## alpha-quartz SiO2, substitutional Zn impurity at the Si site, net magnetization 1 μB (q = +1), 0 μB (q = 0), metastable geometry for q = +1
DD-r2SCAN results
remark: it has rearranged away from the named sites; the same atoms are lower as another defect; one vibration describes it poorly; from an extrapolated curve; such barriers missed their lab check, and real ones can be far lower
classical hole capture barrier at charge 0 from the configuration coordinate diagram: 0.41 eV

## SiO2 on Si3N4, Si dangling bond (backed by three N) (charge +1; 6.4 Å into the amorphous Si3N4 from the interface; nearest its centre are Si at 0.0 Å, N at 1.7 Å and N at 1.7 Å) in a stack
PBEsol on HSE06 geometries results
remark: atoms' shifts narrowly missed their lab check; one small model of the interface
initial-state Si 2p BE shift due to the defect for the atom with the higher of 2 distinct values 2.8 Å from its center: 0.62 eV
defect-induced Si 2p core-level binding energy shift (initial-state approximation, mean of 2 atoms at 2.9 Å from the defect centre, lower-valued of 2 groups there): 0.53 eV
initial-state Si 2p BE shift due to the defect for the atom with the higher of 2 distinct values 2.9 Å from its center: 0.63 eV
defect-induced initial-state N 1s CLS of a single atom at 3.0 Å from the centre of the defect: 0.59 eV
defect-induced initial-state Si 2p CLS of a single atom at 3.1 Å from the centre of the defect: 1.01 eV
defect-induced initial-state Si 2p CLS of a single atom at 3.3 Å from the centre of the defect: 0.96 eV

## gas-phase ion-pair formation e⁻ + Ru(allyl)2(cod) → Ru(allyl)2⁻ + cod⁺ + e⁻, cod: 1,5-cyclooctadiene
PBE0-D3(BJ)//ωB97X-D3(BJ) results
remark: not checked against measurements
thermochemical threshold at 0 K: 9.58 eV

## adsorbate-free W (110) facet, surface W atom (bonded to 10 W, and to Cl of the adsorbate; level with the adsorbate-free surface's top heavy atom; one of 5 alike) beside reacted Si2Cl6 (split into ClSi (on W), Cl2Si (on W) and 3 × Cl (on W)), coverage 0.88 × 10¹⁴ cm⁻²
PBEsol ΔSCF on r2SCAN+rVV10 geometries results
remark: its lab check passed, but had no case like this; other products may be lower
binding energy Eb of the tungsten 4f7/2 level with respect to the Fermi energy after calibration to one experimental line: 31.23 eV
W 4f7/2 binding energy shift relative to the substrate peak: -0.16 eV